Computed values

| Formula | Symmetry | Functional | Remark | Result |
|---|---|---|---|---|
| uranium platinum boride UPt3B | P4mm, tetragonal | r²SCAN | the magnetic order is undecided | largest atomic magnetic moment 2.07 μB; magnetization 0.35 T; absolute spin polarisation at the Fermi level 14 % |
| cadmium indium fluoride CdInF5 | C2/c, monoclinic | r²SCAN | - | ρ 4.87 g/cm^3; ΔE vs. competing phases 48 meV per atom; E_coh 3.75 eV/atom |
| SnSi26C27 | F-43m | r2SCANh | - | E_form -0.26 eV/atom |
| HgZn15Si8O40 | P1 | HSE | - | calculated band gap in the presence of spin-orbit coupling 3.95 eV |